At the r2SCAN with semicore states level, a Ga atom (bonded to 4 O at 1.80 to 1.90 Å) (the lower in coupling of 2 such) in amorphous InGaZnO$_{4}$ with a low mass density of 5.24 g cm⁻³ (no defects, quench #5) (remark: such values missed their lab check; a learned potential made the glass) shows a quadrupole interaction constant C_Q of the ⁷¹Ga nucleus of -14.4 MHz. At the r2SCAN level, a Ga atom (bonded to 5 O; 3.54 Å from the defect) at an O vacancy (charge 0; the missing O was bonded to 2 In and 1 Ga; nearest metals In at 1.8 Å, In at 2.3 Å, Ga at 3.0 Å, Ga at 3.1 Å and Ga at 3.3 Å) in amorphous In-Ga oxide (In:Ga = 1:1) (remark: such values missed their lab check; a learned potential made the glass) shows a quadrupole interaction constant C_Q of the ⁷¹Ga nucleus of 8.4 MHz and a η$_{Q}$ of 0.75. At the r2SCAN level, a Ga atom (bonded to 5 O at 1.83 to 2.14 Å) in a-InGaZnO (In:Ga:Zn = 1:2:1) (no defects, quench #4) (remark: such values missed their lab check; a learned potential made the glass) shows a quadrupole interaction constant C_Q of the ⁷¹Ga nucleus of -25.0 MHz and a η$_{Q}$ of 0.86. According to HSE06 on r2SCAN geometries, a Ga atom (bonded to 4 O; 2.62 Å from the defect) at interstitial H (charge -1; as a hydroxyl; nearest metals Ga at 2.4 Å, Ga at 2.6 Å, Ga at 2.6 Å, Ga at 2.8 Å and Zn at 2.8 Å) in amorphous Ga-Zn-O with Ga:Zn = 5:1 (remark: such values missed their lab check; a learned potential made the glass; it may ionize in a larger cell; metals trap two of the electrons, and in HSE06 such forms are almost never as stable as charge +1; includes a lasting rearrangement of the glass) has a quadrupole interaction constant C_Q of the ⁷¹Ga nucleus of 18.1 MHz.